Computed values

PBEsol (partly with r²SCAN force constants) + T-matrix and Boltzmann transport run on α-Al2O3 (R-3c), vacancy on Al's site, charge -3, no free-carrier scattering, 1e20 defects/cm³ (remark: the same calculation in r2SCAN missed its lab check on dopants that give free carriers; the defect's scattering is probably a little low; the change in the bonds probably reaches beyond the atoms calculated; a lower structure may have been missed; this charge state may not be the stable one) finished: mean phonon-defect scattering rate τ⁻¹ at a frequency of 2 THz = 1.3 ns⁻¹, mean phonon-defect scattering rate τ⁻¹ at a frequency of 3 THz = 6.5 ns⁻¹, mean phonon-defect scattering rate τ⁻¹ at a frequency of 4 THz = 22 ns⁻¹, mean phonon-defect scattering rate τ⁻¹ at a frequency of 6 THz = 160 ns⁻¹, mean phonon-defect scattering rate τ⁻¹ at a frequency of 8 THz = 180 ns⁻¹, mean phonon-defect scattering rate τ⁻¹ at a frequency of 12 THz = 230 ns⁻¹
r²SCAN+rVV10 run on lone Rh atom on a free-standing graphene sheet with a 555777-type double vacancy, where it lands (remark: the spin state depends on the k-mesh) finished: Hirshfeld atomic spin moment, Rh = 0.46 μB, spin moment of the whole cell (N↑ − N↓) = 1 μB
LAK on r²SCAN geometries run on amorphous indium zinc oxide with an atomic In:Zn ratio of 2:1, In atom (bonded to 4 O; to 5 O without the defect; 2.44 Å from the defect) at an O vacancy (charge +2; the missing O was bonded to 3 In and 1 Zn; nearest metals Zn at 1.9 Å, In at 2.1 Å, In at 2.4 Å, In at 2.9 Å and In at 3.3 Å) (remark: such values missed their lab check, which had only other elements; a learned potential made the glass; includes a lasting rearrangement of the glass) finished: C_Q(¹¹⁵In) = -245 MHz
harmonic transition-state theory on optB88-vdW//rev-vdW-DF2 run on decomposition of the SiF adsorbate to F and Si adatoms on molybdenum (111) (remark: the same calculation in rev-vdW-DF2 missed its lab check on barriers) finished: log10(k1/s⁻¹), forward step, T = 200 °C = 11.0, log10(k1/s⁻¹), forward step, T = 300 °C = 11.2, log10(k1/s⁻¹), forward step, T = 400 °C = 11.4, lg(k_rev/s⁻¹) at 300 °C, site-normalised, unit coverages = 7.0
transition-state theory on rev-vdW-DF2//r²SCAN+rVV10 run on bare ruthenium(0001), reaction Ru(dmbd)(CO)3 → Ru(dmbd)(CO)2* + CO* (Ru(dmbd)(CO)3 = tricarbonyl(2,3-dimethylbutadiene)ruthenium) at a full inhibitor layer of butanal (bound by butanal → C4H7O* + ½ H2; 3.8 per nm²), less one molecule per cell,, 1.57 nm² cell, gas at 10 Pa (remark: not checked against measurements; a higher saddle may lie on the way; an unconfirmed saddle; the inhibitors move aside, over an unknown barrier; the rate leaves out the wait in a deeper state, so may be far too fast; with estimated vibrations) finished: log10 of the rate constant of the reverse reaction in s⁻¹ at 250 °C = 11.4, lg of the reactive collision probability at the surface at 250 °C = 0.0
ωB97M-V//ωB97X-D3(BJ) run on the gas-phase dissociative ionization e⁻ + SiMe2Cl → SiMe2⁺ + Cl + 2 e⁻ (remark: not checked against measurements) finished: thermodynamic threshold energy at 0 K = 11.44 eV
RPBE//rev-vdW-DF2 run on the reaction AlFI2* → AlFI* + I* on Al-terminated Al3Ti(110) (remark: this method puts whole depositions too far uphill) finished: reaction energy relative to isolated adsorbed species, without coadsorbate interactions = 0.07 eV
r²SCAN+rVV10 run on T-phase (P42/nmc) ZrO₂ (101) film with 8 layers of metal ions and vacuum on both sides, indexed on a 3.6 × 3.6 × 5.2 Å cell, with 4 × (O replaced by 2 F) on each face per 45 Å² cell (remark: not checked against measurements; it may have no barrier to the lower form; only metastable) finished: mean bond length in cation plane 1 from the higher-E_vac surface = 2.108 Å, mean bond length in cation plane 2 from the higher-E_vac surface = 2.141 Å, mean bond length in cation plane 3 from the higher-E_vac surface = 2.151 Å, mean bond length in cation plane 4 from the higher-E_vac surface = 2.154 Å, mean bond length in cation plane 5 from the higher-E_vac surface = 2.153 Å, mean bond length in cation plane 6 from the higher-E_vac surface = 2.138 Å
scalar-relativistic r²SCAN run on isolated neutral Se–Ir atom pair, lowest electronic state found, spin-unrestricted finished: twice the total spin projection (2S_z) at 0.8 Å = 1, twice the total spin projection (2S_z) at 0.9 Å = 1, twice the total spin projection (2S_z) at 1 Å = 3, twice the total spin projection (2S_z) at 1.1 Å = 3, twice the total spin projection (2S_z) at 1.2 Å = 1, twice the total spin projection (2S_z) at 1.3 Å = 1
HSE run on tetragonal strontium titanium oxide, copper substituting for titanium, charge -2, spin 1/2, about C1 symmetry, nucleus: O with 1 Ti at 1.81 Å, 1 Cu at 2.10 Å and 4 Sr at 2.59 to 2.87 Å, 2.1 Å from the atom with the most spin, mean of 2 alike (remark: some of the distortion may be the host's own) finished: ¹⁷O A-tensor eigenvalue of smallest magnitude = -4.69 MHz, intermediate-magnitude principal value of the ¹⁷O hyperfine tensor = -4.71 MHz, ¹⁷O principal hyperfine coupling constant (largest in magnitude) = -12.3 MHz, core-polarization contribution to the ¹⁷O isotropic hyperfine coupling constant = 1.49 MHz
r²SCAN run on C in an interstitial site of the Σ3 (111)[11̄0] symmetrical tilt boundary in CsCl-structured NiAl, most stable site, one solute atom per 0.57 nm² finished: smallest C-Ni spacing around the C solute = 1.84 Å, smallest C-Al spacing around the C solute = 2.05 Å, Bader charge of the C solute = -2.29 e, C solute Voronoi volume = 8.4 Å^3
rev-vdW-DF2//r²SCAN+rVV10 run on otherwise H-passivated 4H-SiC(0001̄) surface with bilayer-high steps, reaction PH3(g) → PH2* + H* (dissociative adsorption; PH2 goes to the Si atom and H to the C atom) at an atom of a step's edge and the lower terrace's nearest (bare Si and bare C), 2.62 nm² cell (remark: not checked against measurements) finished: adsorption energy of the reactant before it reacts (negative values mean binding) = -1.34 eV, reaction energy ΔE, separated reactants → product = -3.56 eV
r²SCAN with semicore states run on non-crystalline In–Ga–Zn oxide with [In]:[Ga]:[Zn] = 1:3:2, Ga atom (bonded to 4 O at 1.82 to 1.86 Å) (the higher in coupling of 2 such), defect-free, quenched sample 4 (remark: such values missed their lab check; a learned potential made the glass) finished: ⁷¹Ga quadrupolar coupling constant C_Q = 14.6 MHz
B2GP-PLYP-D3(BJ)//ωB97X-D3(BJ) run on SnH⁺ + I + 2e⁻ channel in electron ionization of gaseous SnHI (remark: not checked against measurements) finished: thermodynamic threshold energy at 0 K = 10.02 eV
HSE06-D3//r²SCAN+rVV10 run on ZrCp(NMe2)3 adsorbed on α-quartz SiO2(0001) with 9.7 geminal silanols per nm², coverage 0.70 per nm², intact (remark: the same calculation in r2SCAN+rVV10 missed its lab check) finished: E_slab+ads − E_slab − E_ads,free = -0.84 eV
r²SCAN run on non-crystalline In–Ga–Zn oxide with [In]:[Ga]:[Zn] = 2:3:1, Ga atom (bonded to 5 O; to 4 O without the defect; 3.88 Å from the defect) at an O vacancy holding one H (charge -1; as H on metal; the missing O was bonded to 1 In, 2 Ga and 1 Zn; nearest metals Zn at 1.5 Å, Ga at 1.8 Å, Ga at 2.1 Å, Zn at 2.6 Å and In at 3.6 Å) (remark: not checked against measurements; a learned potential made the glass; metals trap two of the electrons, and in HSE06 such forms are almost never as stable as charge +1; without the cell's charged background, about 0.2 eV higher per unit of positive charge; with the core hole its sign may differ) finished: Ga 1s binding energy shift in the initial-state approximation, relative to the Ga mean in the pristine film = -0.09 eV, Ga 1s BE shift (initial state only, same atom, defective minus pristine) = -0.08 eV
r²SCAN on r²SCAN+rVV10 geometries run on borophosphosilicate glass (BPSG) with 3 B and 2 P atoms per 14 Si atoms (Si₂₈B₆P₄O₇₅ cell), reaction Si-O + HF → Si-F + H-O of one molecule with one Si-O bond, at one 1.61 Å bond picked as typical, with the attacked Si bonded to 4 O, and the leaving O to 2 Si at an angle of 137° to the bond (remark: not checked against measurements; the glass is a bond-switching model) finished: energy of the pre-reaction complex relative to the gas-phase molecule and the bare glass = -0.15 eV
r²SCAN+rVV10 run on bare W(110), tetraisopropoxohafnium adsorbed on a full inhibitor layer of acetic acid (bound by AcOH → C2H3O2* + ½ H2; 7.4 per nm²), less one molecule per cell,, 1.48 nm² cell finished: shortest intermolecular H···H contact (molecule to inhibitor) = 2.03 Å, Hf height of the precursor above the pristine layer's top heavy atom = 3.8 Å, total Bader charge of the adsorbed molecule = 0.00 e
r²SCAN run on η-AuSn₄ (Ccce, No. 68), r2SCAN structure, axes c < a < b finished: ballistic conductance per unit area across the (001) plane = 0.495 ×10¹⁵ S/m², ballistic conductance per unit area across the (100) plane = 0.550 ×10¹⁵ S/m², ballistic conductance per unit area across the (010) plane = 0.499 ×10¹⁵ S/m², ballistic conductance per unit area across the (110) plane = 0.554 ×10¹⁵ S/m², ballistic conductance per unit area across the (101) plane = 0.524 ×10¹⁵ S/m², ballistic conductance per unit area across the (011) plane = 0.507 ×10¹⁵ S/m²
RPBE + a Boltzmann size-effect model run on MgAl2 (I41/amd), averaged over orientations, single crystal with fully diffuse surfaces (remark: not checked against measurements; its bulk resistivity comes from a calculation that missed its lab check) finished: resistivity at 295 K for a film thickness of 5 nm = 13.7 micro-ohm cm, resistivity at 295 K for a film thickness of 10 nm = 10.2 micro-ohm cm, resistivity at 295 K for a film thickness of 20 nm = 8.32 micro-ohm cm, resistivity at 295 K for a film thickness of 50 nm = 7.18 micro-ohm cm
a collision-limit estimate on r²SCAN-D4//PBE0-D3(BJ) run on gas-phase reaction GaPhCl2 → GaCl2 + Ph (remark: not checked against measurements) finished: maximum possible log10 k∞ at 200 °C, k∞ in s⁻¹ = -16.9, maximum possible log10 k∞ at 300 °C, k∞ in s⁻¹ = -10.5, maximum possible log10 k∞ at 400 °C, k∞ in s⁻¹ = -6.0
r²SCAN+rVV10 run on free-standing (111) slab of polar orthorhombic (Pca21) HfO₂ with 3 cation layers, polar axis c, with 4 H2O taken up on each face and 1 × (H⁺ taken off on the positive face and H⁺ added on the negative face) per 45 Å² cell (remark: not checked against measurements) finished: cation interlayer relaxation Δd_1,2 vs. bulk (counted from the P+ surface) = 0.1 %, cation interlayer relaxation Δd_2,3 vs. bulk (counted from the P+ surface) = -0.3 %
HSE06+D3(BJ)//r²SCAN+rVV10 run on aluminum cluster (n = 6) on a bare GaAs(110) substrate, unreacted with the surface (remark: the same calculation in r2SCAN+rVV10 missed its lab check; the flat form isn't level) finished: energy of the heaped or upright form less the flat-lying form = 0.57 eV
LAK on r²SCAN geometries run on amorphous form of InGaZnO₄, In atom (bonded to 4 O at 2.00 to 2.22 Å), defect-free, quenched sample 8 (remark: such values missed their lab check, which had only other elements; a learned potential made the glass) finished: C_Q(¹¹⁵In) = -340 MHz